Calculated properties

* initially bare m-WO$_3$(001) after adsorption of 2.8 HF/nm², 1.08 nm^2 surface supercell: r2SCAN+rVV10 mean QTAIM (Bader) atomic charge of added F bonded to 1 W -0.66 e, average F–W distance for added F with 1 bonded W neighbours 1.917 Å